monoclinic MgBe2Te3(010) [#9] (6.3 Å thick film) was studied in mBEEF, where its E_vac − E_VBM equals 5.74 eV.
Within r2SCAN, tetragonal KNaCdSnS4(100) [#82] (17.4 Å thick film) is found to have an E_vac − E_VBM of 6.33 eV.
Re substituting for Li (3-fold site) in Li2O [Pnma] (6.25% Re) was studied in r2SCAN, where its a equals 5.089 Å, its b-axis lattice constant equals 3.194 Å, its unit cell dimension c equals 5.916 Å, its average distance from the impurity site to the 3 nearest atoms equals 2.312 Å and its volumetric strain based on volume per atom equals 5.881 %.
Within BEEF-vdW, the point defect Va_{Br}⁰ in monoclinic Ba2CN2BrI [#8] (cell size N_atoms = 28) is found to have a cell spin magnetic moment of 1 μB and a maximum site-projected spin moment of 0.022 μB.
Within r2SCAN, the point defect As_{S} (site 2 of 4) in monoclinic Ag2CdSnS4 [#6] (on 1 of 16 sublattice sites) is found to have an a of 6.778 Å, a b-axis lattice constant of 4.017 Å, a unit cell dimension c of 7.304 Å, an average distance from the impurity site to the 4 nearest atoms of 2.594 Å and a volumetric strain based on volume per atom of 0.152 %.
rhombohedral MgLaAu4Zn2 [#166] was studied in PBEsol, where its mean atomic volume equals 19.0 A^3/atom.
monoclinic dibarium trisilicate(100) [#14] (12.4 Å thick film) was studied in SevenNet-0+D3(BJ) (machine-learned potential), where its surface energy γ equals 0.79 J/m².
The point defect Va_{Sr}⁰ (14-fold site) in orthorhombic Sr5InGe2 [#69] (pure-element reservoirs, 32-atom supercell) was studied in r2SCAN, where its ΔEf equals 1.53 eV.